Simulation summary

[DFT (r2SCAN)] tetragonal Co2Si2Zr [I4/mmm], neutral Co-on-Si antisite defect, cell size N_atoms = 25: near-Fermi-level density of states (DOS, window half-width ≈ 0.4 eV) = 0.552 states/eV per atom
[DFT-PBEsol] NiPtZn2, thin film exposing the (110) face, approximately 9 Å in thickness, {101}-oriented in the parent tetragonal frame, copper in place of the outermost nickel: theoretical energy band gap = 0.00 eV